{"formula": "Pt(MeCp)Me3 adsorbed on bare Al (111)", "case": "intact molecule, surface coverage 0.91 nm^-2", "xc": "r2SCAN+rVV10", "remark": "at best metastable, as a reacted form is lower in r2SCAN+rVV10", "shortest nonbonded H···Al distance between adsorbate H and surface Al [angstrom]": 2.86, "largest Δd(Pt-C) on adsorption [angstrom]": 0.019}